compound; space group; theory; result
NbV2W3; Cmmm; SevenNet-l3i5 (machine-learned potential); "G_VRH 58.56 GPa; VRH-averaged elastic modulus E 163.8 GPa"
Ni3Pd; P-3m1; PET-OMat-S (machine-learned potential); "G_VRH 61.61 GPa; VRH-averaged elastic modulus E 166.6 GPa; elastic constant C11 291.2 GPa; elastic constant C12 154.1 GPa; elastic constant C13 123.7 GPa; elastic constant C33 305.6 GPa"